Simulation summary

Within PBEsol+SOC, Gd2Mn2O7 (C2/m) is found to have a largest spin moment on one atom of 6.782 μB and a largest orbital moment on one atom, in size of 0.022 μB.

DySH (P-6m2) was studied in DFT (r2SCAN), where its largest spin moment on one atom equals 4.862 μB.